Relaxed structures from a DFT study of Te on As's site at the Ga core of the Lomer edge dislocation in GaAs (F-43m)

They can include metastable forms and reference structures, such as a clean host or a free molecule. Learned potentials proposed many of the starting structures, and made any amorphous part.

The defect in the dipole's cell (As279Ga280Te, net moment 1 μB), relaxed in r2SCAN:
560
Lattice="19.9079 -20.1493 -2.0116 19.9108 20.1493 1.9971 0 0 16.0337" pbc="T T T"
Ga 19.95 -18 -0.009
As 22.046 -16.563 -0.01
As 18.08 -16.501 -0.008
Ga 24.434 -12.282 -0.011
Ga 20.447 -12.244 -0.008
Ga 16.549 -12.145 -0.007
Ga 12.633 -11.985 -0.006
As 26.511 -10.887 -0.012
As 18.533 -10.754 -0.007
As 22.458 -10.808 -0.009
As 10.615 -10.679 -0.006
As 14.639 -10.682 -0.006
Ga 8.628 -6.697 0
Ga 12.614 -6.692 -0.013
Ga 16.505 -6.564 -0.005
Ga 20.378 -6.476 -0.009
Ga 24.389 -6.466 -0.01
Ga 28.478 -6.385 -0.012
Ga 32.569 -6.386 -0.013
As 10.617 -5.386 -0.031
As 6.709 -5.258 -0.037
As 14.505 -5.222 -0.005
As 18.362 -5.038 -0.008
As 22.325 -5.026 -0.01
As 26.365 -4.976 -0.01
As 34.682 -4.976 -0.015
As 30.524 -4.866 -0.012
Ga 11.893 -1.235 -0.029
Ga 5.538 -0.823 -0.017
Ga 15.703 -0.821 -0.01
Ga 1.531 -0.741 -0.003
Ga 19.703 -0.741 -0.009
Ga 23.737 -0.697 -0.008
Ga 37.316 -0.697 -0.016
Ga 27.808 -0.624 -0.011
Ga 33.243 -0.624 -0.013
As 19.551 -19.4 1.996
Ga 18.3 -15.09 1.997
Ga 22.259 -15.138 1.994
As 20.334 -13.665 1.996
As 24.347 -13.736 1.992
As 16.477 -13.521 1.997
Ga 18.536 -9.36 1.996
Ga 22.463 -9.363 1.995
Ga 26.504 -9.397 1.993
Ga 30.524 -9.401 1.992
Ga 10.62 -9.342 1.999
Ga 14.633 -9.338 1.998
As 8.604 -8.033 2
As 12.626 -8.021 1.999
As 16.581 -7.934 1.997
As 20.475 -7.899 1.996
As 24.47 -7.927 1.994
As 28.509 -7.882 1.993
Ga 10.746 -4.134 1.999
Ga 6.646 -3.987 2.001
Ga 14.408 -3.857 1.998
Ga 18.176 -3.628 1.997
Ga 22.14 -3.595 1.995
Ga 26.231 -3.518 1.994
Ga 34.814 -3.518 1.99
Ga 30.523 -3.367 1.992
Te 8.757 -2.49 1.998
As 12.446 -2.497 1.999
As 5.073 -2.205 2.001
As 16.127 -2.209 1.998
As 20.057 -2.145 1.996
As 24.065 -2.117 1.996
As 36.979 -2.115 1.988
As 28.223 -2.017 1.993
As 32.823 -2.017 1.991
Ga 8.207 1.932 2.001
Ga 13.056 1.919 1.999
Ga 4.058 2.106 2.003
Ga 17.183 2.102 1.996
Ga 21.195 2.148 1.997
Ga 25.118 2.211 1.994
Ga 35.935 2.209 1.99
Ga 28.789 2.676 1.994
Ga 32.258 2.674 1.991
As 10.623 3.114 2
As 6.248 3.47 2.001
As 14.995 3.472 1.998
As 19.099 3.587 1.998
As 23.061 3.649 1.995
As 26.767 3.933 1.994
As 34.282 3.928 1.99
As 30.524 4.273 1.992
Ga 8.602 7.723 2
Ga 12.63 7.72 1.999
Ga 16.705 7.863 1.998
Ga 20.691 7.903 1.996
Ga 24.59 8.005 1.994
Ga 28.509 8.165 1.993
As 10.616 9.242 2
As 14.628 9.26 1.999
As 18.68 9.339 1.996
As 22.604 9.394 1.995
As 26.501 9.466 1.993
Ga 24.612 13.561 1.982
Ga 16.748 13.681 1.998
Ga 20.755 13.669 1.995
As 18.811 15.122 1.996
As 22.772 15.107 1.992
Ga 19.948 -18 4
As 22.043 -16.562 3.998
As 18.079 -16.501 4.001
Ga 24.435 -12.283 3.997
Ga 20.447 -12.244 4
Ga 16.549 -12.145 4.001
Ga 12.633 -11.985 4.003
As 26.511 -10.887 3.997
As 18.534 -10.754 4
As 22.458 -10.808 3.999
As 10.615 -10.679 4.005
As 14.639 -10.682 4.002
Ga 8.628 -6.696 4
Ga 12.614 -6.691 4.011
Ga 16.505 -6.564 4
Ga 20.378 -6.476 4
Ga 24.389 -6.466 3.998
Ga 28.478 -6.385 3.997
Ga 32.569 -6.385 3.996
As 10.616 -5.385 4.03
As 6.709 -5.258 4.039
As 14.505 -5.222 4.002
As 18.362 -5.038 4.002
As 22.325 -5.026 3.999
As 26.365 -4.976 3.999
As 34.682 -4.976 3.994
As 30.524 -4.866 3.996
Ga 11.893 -1.235 4.028
Ga 5.539 -0.823 4.02
Ga 15.703 -0.821 4.005
Ga 1.531 -0.74 4.009
Ga 19.703 -0.741 4.001
Ga 23.737 -0.697 4
Ga 37.316 -0.697 3.993
Ga 27.808 -0.624 3.997
Ga 33.243 -0.624 3.996
As 13.51 0.544 4.005
As 7.733 0.563 4.017
As 3.675 0.701 4.006
As 17.567 0.702 4.001
As 21.593 0.748 4.001
As 25.618 0.831 3.999
As 35.434 0.829 3.995
As 29.28 1.34 3.998
As 31.768 1.337 3.995
Ga 10.617 4.642 4.008
Ga 6.406 4.918 4.005
Ga 14.828 4.914 4.003
Ga 18.882 5.009 4.002
Ga 22.841 5.06 4
Ga 26.676 5.303 3.998
Ga 34.373 5.3 3.995
Ga 30.526 5.571 3.996
As 8.583 6.217 4.005
As 12.65 6.215 4.004
As 16.794 6.411 4.003
As 20.805 6.483 4
As 24.662 6.631 3.999
As 28.516 6.833 3.997
As 32.536 6.833 3.996
Ga 14.634 10.75 4.004
Ga 18.673 10.783 4.001
Ga 22.599 10.784 4
Ga 26.504 10.805 3.998
As 16.668 12.221 4.002
As 20.661 12.247 4
As 24.556 12.21 3.999
As 12.63 12.267 4.003
Ga 22.934 16.515 4
Ga 18.989 16.551 4.002
As 21.068 18.007 4
Ga 9.469 -1.096 4.191
As 19.552 -19.401 6.004
Ga 18.299 -15.089 6.005
Ga 22.258 -15.138 6.003
As 20.333 -13.665 6.004
As 24.344 -13.733 6.003
As 16.476 -13.52 6.005
Ga 18.536 -9.36 6.004
Ga 22.463 -9.362 6.003
Ga 26.504 -9.396 6.001
Ga 30.524 -9.401 6.001
Ga 10.616 -9.338 6.009
Ga 14.636 -9.34 6.008
As 8.604 -8.022 6.012
As 12.629 -8.027 6.014
As 16.581 -7.932 6.005
As 20.475 -7.899 6.004
As 24.47 -7.927 6.002
As 28.509 -7.882 6.001
Ga 10.626 -4.027 6.024
Ga 6.828 -3.851 6.019
Ga 14.407 -3.868 6.012
Ga 18.174 -3.626 6.006
Ga 22.14 -3.595 6.003
Ga 26.231 -3.518 6.003
Ga 34.818 -3.518 5.999
Ga 30.524 -3.367 6.001
As 8.794 -2.519 6.047
As 12.454 -2.521 6.025
As 5.106 -2.209 6.019
As 16.122 -2.214 6.008
As 20.056 -2.146 6.005
As 24.065 -2.117 6.004
As 36.985 -2.116 5.997
As 28.223 -2.017 6.001
As 32.826 -2.017 6
Ga 8.178 1.943 6.027
Ga 13.053 1.918 6.014
Ga 4.052 2.105 6.014
Ga 17.182 2.102 6.007
Ga 21.194 2.148 6.005
Ga 25.117 2.211 6.003
Ga 35.934 2.21 5.999
Ga 28.789 2.676 6.003
Ga 32.258 2.674 5.999
As 10.615 3.112 6.01
As 6.234 3.483 6.015
As 14.993 3.472 6.008
As 19.098 3.586 6.007
As 23.061 3.649 6.004
As 26.767 3.933 6.003
As 34.281 3.929 5.999
As 30.524 4.273 6.001
Ga 8.601 7.723 6.009
Ga 12.63 7.721 6.009
Ga 16.705 7.864 6.007
Ga 20.691 7.903 6.005
Ga 24.59 8.005 6.004
Ga 28.509 8.165 6.002
As 10.616 9.242 6.008
As 14.628 9.261 6.008
As 18.68 9.339 6.006
As 22.604 9.394 6.005
As 26.501 9.466 6.004
Ga 24.612 13.561 6.015
Ga 16.748 13.681 6.007
Ga 20.755 13.669 6.006
As 18.811 15.122 6.007
As 22.772 15.107 6.007
Ga 19.948 -18 8.008
As 22.042 -16.561 8.007
As 18.079 -16.501 8.009
Ga 24.432 -12.279 8.006
Ga 20.447 -12.244 8.008
Ga 16.549 -12.145 8.01
Ga 12.632 -11.983 8.012
As 26.511 -10.886 8.005
As 18.533 -10.753 8.008
As 22.457 -10.806 8.008
As 10.615 -10.677 8.013
As 14.64 -10.683 8.012
Ga 8.632 -6.676 8.014
Ga 12.607 -6.679 8.014
Ga 16.508 -6.567 8.011
Ga 20.378 -6.475 8.009
Ga 24.389 -6.466 8.006
Ga 28.478 -6.385 8.005
Ga 32.571 -6.385 8.004
As 10.619 -5.371 8.016
As 6.726 -5.224 8.014
As 14.511 -5.228 8.014
As 18.363 -5.038 8.01
As 22.326 -5.026 8.008
As 26.365 -4.976 8.007
As 34.684 -4.976 8.003
As 30.525 -4.866 8.005
Ga 9.404 -1.225 8.037
Ga 11.839 -1.229 8.022
Ga 5.55 -0.81 8.021
Ga 15.688 -0.82 8.012
Ga 1.535 -0.738 8.017
Ga 19.699 -0.74 8.009
Ga 23.735 -0.697 8.008
Ga 37.317 -0.696 8.002
Ga 27.807 -0.624 8.006
Ga 33.243 -0.624 8.004
As 7.75 0.536 8.017
As 13.488 0.532 8.014
As 3.674 0.701 8.017
As 17.558 0.698 8.009
As 21.59 0.748 8.009
As 25.617 0.83 8.007
As 35.435 0.829 8.003
As 29.28 1.339 8.007
As 31.768 1.337 8.003
Ga 10.616 4.641 8.015
Ga 6.402 4.924 8.019
Ga 14.828 4.915 8.012
Ga 18.882 5.009 8.011
Ga 22.841 5.06 8.008
Ga 26.677 5.303 8.007
Ga 34.373 5.3 8.003
Ga 30.525 5.571 8.005
As 8.582 6.217 8.014
As 12.65 6.215 8.012
As 16.794 6.411 8.012
As 20.806 6.484 8.009
As 24.662 6.631 8.008
As 28.515 6.834 8.006
As 32.535 6.833 8.005
Ga 14.635 10.751 8.012
Ga 18.674 10.784 8.01
Ga 22.597 10.781 8.012
Ga 26.51 10.81 8.008
As 16.668 12.221 8.011
As 20.662 12.248 8.011
As 24.553 12.203 8.019
As 12.631 12.267 8.012
Ga 22.965 16.522 8.011
Ga 19 16.554 8.011
As 21.086 18.004 8.01
As 19.552 -19.4 10.012
Ga 18.3 -15.09 10.013
Ga 22.258 -15.137 10.011
As 20.333 -13.664 10.013
As 24.344 -13.732 10.009
As 16.477 -13.521 10.014
Ga 18.537 -9.362 10.013
Ga 22.463 -9.362 10.012
Ga 26.504 -9.396 10.009
Ga 30.524 -9.401 10.009
Ga 10.616 -9.334 10.016
Ga 14.633 -9.337 10.015
As 8.605 -8.018 10.017
As 12.628 -8.022 10.016
As 16.583 -7.936 10.014
As 20.476 -7.899 10.013
As 24.471 -7.927 10.011
As 28.509 -7.882 10.01
Ga 10.62 -4.032 10.017
Ga 6.838 -3.859 10.018
Ga 14.397 -3.862 10.015
Ga 18.171 -3.625 10.013
Ga 22.139 -3.594 10.012
Ga 26.231 -3.518 10.011
Ga 34.819 -3.518 10.007
Ga 30.524 -3.367 10.009
As 8.793 -2.518 10.017
As 12.444 -2.517 10.017
As 5.116 -2.211 10.018
As 16.118 -2.213 10.014
As 20.055 -2.146 10.013
As 24.064 -2.117 10.013
As 36.986 -2.116 10.005
As 28.223 -2.017 10.01
As 32.826 -2.017 10.008
Ga 8.185 1.924 10.018
Ga 13.05 1.918 10.015
Ga 4.053 2.108 10.02
Ga 17.18 2.102 10.013
Ga 21.193 2.147 10.013
Ga 25.117 2.211 10.011
Ga 35.934 2.21 10.007
Ga 28.789 2.676 10.011
Ga 32.258 2.674 10.007
As 10.616 3.111 10.017
As 6.241 3.474 10.018
As 14.992 3.47 10.015
As 19.097 3.585 10.014
As 23.06 3.648 10.012
As 26.767 3.932 10.011
As 34.281 3.928 10.008
As 30.524 4.272 10.009
Ga 8.601 7.724 10.017
Ga 12.63 7.721 10.016
Ga 16.705 7.864 10.016
Ga 20.691 7.902 10.015
Ga 24.592 8.006 10.012
Ga 28.51 8.165 10.011
As 10.616 9.243 10.017
As 14.629 9.261 10.016
As 18.68 9.339 10.014
As 22.604 9.393 10.016
As 26.502 9.468 10.012
Ga 24.637 13.587 10.013
Ga 16.751 13.682 10.015
Ga 20.762 13.673 10.014
As 18.816 15.123 10.015
As 22.78 15.111 10.014
Ga 19.948 -18 12.016
As 22.043 -16.561 12.015
As 18.079 -16.501 12.018
Ga 24.435 -12.282 12.015
Ga 20.447 -12.244 12.018
Ga 16.55 -12.146 12.018
Ga 12.632 -11.983 12.019
As 26.511 -10.887 12.014
As 18.534 -10.753 12.019
As 22.459 -10.808 12.017
As 10.615 -10.677 12.019
As 14.641 -10.683 12.018
Ga 8.632 -6.677 12.021
Ga 12.607 -6.679 12.018
Ga 16.508 -6.566 12.018
Ga 20.378 -6.475 12.016
Ga 24.389 -6.466 12.015
Ga 28.478 -6.384 12.014
Ga 32.571 -6.385 12.013
As 10.619 -5.371 12.017
As 6.726 -5.224 12.021
As 14.511 -5.228 12.017
As 18.362 -5.038 12.017
As 22.326 -5.026 12.016
As 26.365 -4.976 12.015
As 34.684 -4.976 12.011
As 30.525 -4.866 12.013
Ga 9.404 -1.225 11.997
Ga 11.839 -1.228 12.011
Ga 5.55 -0.81 12.015
Ga 15.688 -0.82 12.017
Ga 1.535 -0.738 12.023
Ga 19.699 -0.74 12.017
Ga 23.735 -0.697 12.017
Ga 37.317 -0.696 12.009
Ga 27.807 -0.624 12.014
Ga 33.243 -0.624 12.013
As 7.75 0.536 12.019
As 13.488 0.533 12.017
As 3.674 0.701 12.023
As 17.559 0.699 12.017
As 21.59 0.748 12.017
As 25.617 0.83 12.015
As 35.435 0.829 12.011
As 29.28 1.339 12.015
As 31.768 1.337 12.012
Ga 10.616 4.642 12.018
Ga 6.402 4.924 12.017
Ga 14.828 4.914 12.018
Ga 18.881 5.007 12.018
Ga 22.841 5.06 12.016
Ga 26.677 5.303 12.015
Ga 34.373 5.3 12.011
Ga 30.526 5.571 12.013
As 8.582 6.217 12.02
As 12.65 6.215 12.02
As 16.793 6.411 12.019
As 20.805 6.481 12.017
As 24.662 6.631 12.016
As 28.516 6.833 12.014
As 32.535 6.833 12.013
Ga 14.636 10.751 12.02
Ga 18.676 10.785 12.018
Ga 22.605 10.791 12.017
Ga 26.512 10.814 12.015
As 16.67 12.221 12.019
As 20.664 12.249 12.017
As 24.562 12.217 12.015
As 12.631 12.267 12.02
Ga 22.973 16.528 12.016
Ga 19.003 16.555 12.018
As 21.088 18.005 12.017
As 19.551 -19.399 14.02
Ga 18.3 -15.09 14.022
Ga 22.26 -15.138 14.02
As 20.334 -13.665 14.022
As 24.347 -13.736 14.02
As 16.477 -13.52 14.023
Ga 18.536 -9.36 14.023
Ga 22.463 -9.363 14.02
Ga 26.504 -9.397 14.018
Ga 30.524 -9.401 14.017
Ga 10.616 -9.338 14.024
Ga 14.636 -9.341 14.022
As 8.604 -8.022 14.022
As 12.629 -8.027 14.018
As 16.581 -7.932 14.024
As 20.476 -7.899 14.021
As 24.47 -7.927 14.019
As 28.509 -7.882 14.018
Ga 10.625 -4.027 14.01
Ga 6.827 -3.85 14.016
Ga 14.406 -3.868 14.019
Ga 18.173 -3.626 14.021
Ga 22.14 -3.595 14.02
Ga 26.231 -3.518 14.019
Ga 34.818 -3.518 14.015
Ga 30.524 -3.367 14.017
As 8.794 -2.52 13.988
As 12.453 -2.521 14.008
As 5.106 -2.209 14.018
As 16.122 -2.213 14.02
As 20.056 -2.146 14.021
As 24.065 -2.117 14.021
As 36.985 -2.116 14.013
As 28.223 -2.017 14.018
As 32.826 -2.017 14.017
Ga 8.179 1.944 14.007
Ga 13.053 1.918 14.016
Ga 4.052 2.105 14.025
Ga 17.181 2.102 14.02
Ga 21.194 2.147 14.021
Ga 25.118 2.211 14.02
Ga 35.934 2.21 14.015
Ga 28.789 2.676 14.019
Ga 32.258 2.674 14.016
As 10.616 3.113 14.023
As 6.234 3.483 14.021
As 14.993 3.472 14.022
As 19.098 3.586 14.023
As 23.061 3.649 14.02
As 26.767 3.932 14.019
As 34.282 3.929 14.015
As 30.524 4.272 14.017
Ga 8.601 7.723 14.024
Ga 12.631 7.721 14.024
Ga 16.705 7.864 14.023
Ga 20.691 7.902 14.019
Ga 24.592 8.006 14.019
Ga 28.51 8.165 14.018
As 10.616 9.242 14.025
As 14.629 9.261 14.024
As 18.68 9.339 14.021
As 22.604 9.393 14.017
As 26.502 9.468 14.018
Ga 24.637 13.586 14.018
Ga 16.751 13.682 14.023
Ga 20.762 13.673 14.021
As 18.816 15.123 14.022
As 22.78 15.111 14.018
Ga 9.469 -1.095 15.843
As 13.51 0.545 16.026
As 7.733 0.564 16.018
As 3.674 0.702 16.034
As 17.567 0.702 16.025
As 21.593 0.748 16.026
As 25.618 0.83 16.024
As 35.434 0.83 16.02
As 29.28 1.34 16.024
As 31.768 1.337 16.02
Ga 10.617 4.642 16.026
Ga 6.406 4.918 16.031
Ga 14.828 4.915 16.026
Ga 18.882 5.009 16.026
Ga 22.841 5.06 16.024
Ga 26.677 5.303 16.023
Ga 34.373 5.3 16.02
Ga 30.526 5.571 16.021
As 8.583 6.217 16.029
As 12.65 6.215 16.028
As 16.794 6.411 16.028
As 20.806 6.484 16.025
As 24.662 6.631 16.023
As 28.516 6.834 16.022
As 32.536 6.833 16.02
Ga 14.635 10.75 16.028
Ga 18.674 10.784 16.026
Ga 22.597 10.781 16.021
Ga 26.51 10.81 16.022
As 16.668 12.221 16.027
As 20.661 12.247 16.024
As 24.553 12.203 16.013
As 12.631 12.267 16.028
Ga 22.965 16.521 16.022
Ga 19 16.554 16.026
As 21.086 18.005 16.024
